A (110) slab of tetragonal LaPdSi [I4₁md] (t_film = 12.0 Å) was studied in DFT (LDA) (remark: doubtful: it includes the strain energy of another functional's geometry), where its specific surface energy equals 1.3 J/m2.
Ru(Ir) in tetragonal IrNi₂Zn₄ [I4/mmm] (site fraction 1/4) was studied in BEEF-vdW, where its D(E) averaged from about 0.4 eV below to about 0.4 eV above EF equals 0.402 states/eV per atom.